Simulation summary

r2SCAN+rVV10 run on Cmce Ga(100) on Pmn21 Ag3PS4(010) finished: closest atomic contact across the interface = 2.48 Å, interface dipole barrier = -0.417 eV
r2SCAN+rVV10 run on MoO3(100) deposited on rhombohedral LaAlO3(01-12) finished: closest atomic contact across the interface = 2.64 Å
r2SCAN+rVV10 run on P-421c Pd4Se(100) on Fm-3m SrF2(110) finished: closest atomic contact across the interface = 2.16 Å, interface dipole barrier = 1.64 eV
r2SCAN+rVV10 run on Ni3Sn4(001) deposited on In6WO12(11-20) finished: closest atomic contact across the interface = 2.03 Å, interface dipole barrier = 0.574 eV
r2SCAN+rVV10 run on P-6m2 ZrTe(11-20) on Fm-3m NaCl(100) finished: closest atomic contact across the interface = 2.74 Å, interface dipole barrier = 1.84 eV
r2SCAN+rVV10 run on Imm2 Cu2GeTe3(010) on Fm-3m BaTe(100) finished: closest atomic contact across the interface = 2.64 Å, interface dipole barrier = 1.02 eV
r2SCAN+rVV10 run on NbC(100) deposited on AlSb(110), lattice match 2 finished: closest atomic contact across the interface = 2.05 Å, interface dipole barrier = -0.914 eV
r2SCAN+rVV10 run on TiAlN2(001) [rock salt (100)] deposited on MgO(100) finished: closest atomic contact across the interface = 2.06 Å, interface dipole barrier = 2.36 eV